At the r2SCAN level, hexagonal Cu3Li(10-11) (P6_3/mmc) shows a γ_surf of 1.28 J m-2.

According to r2SCAN, the (0001) surface of RhIrPt (P-3m1) (remark: on (0001), next to Pt) has a dissociative adsorption barrier of gas-phase H2O (r2SCAN) of 0.94 eV, a dissociation barrier of adsorbed H2O (r2SCAN) of 1.20 eV, an E_TS for H2O dissociation in r2SCAN of 0.94 eV and a r2SCAN dissociative adsorption energy of H2O (adjacent fragments) of 0.75 eV.